compound  symmetry  theory  modulus of rigidity [GPa]  tensile modulus [GPa]
Ga$_{2}$Ge$_{2}$O$_{7}$  C2/c  r²SCAN+rVV10  55  140
HgPb$_{4}$  I4/m  DFT (r2SCAN)  7  21
Au$_{2}$GeO$_{3}$  Cmc2$_{1}$  DFT (r2SCAN)  15  39
NiGe$_{2}$  Cmce  DFT (r2SCAN)  52  136